Computed values

DFT (PBEsol) gives Cr3Au7 in C2/m (remark: not the ground state) a density of states within about 0.2 eV of the Fermi level of 0.586 states/eV per atom, a spin polarisation near the Fermi level of 36.95 % and a largest spin moment on one atom of 3.730 μB. r2SCAN+D3(BJ) gives Bi6Sn3Ce2La in #12 a calculated band gap of 0.00 eV.